First-principles data

## Ba5Sr2Ca5 (C2/m), neutral Ca vacancy (site 3 of 3), 36-atom cell
PBEsol results
average DOS within approximately ±0.4 eV of the Fermi level: 1.436 states/eV per atom

## Cu2I3 (Cc), Ag substituting for Cu (site 2 of 2), 1 in 12
HSE06 results
average DOS within approximately ±0.4 eV of the Fermi level: 0.717 states/eV per atom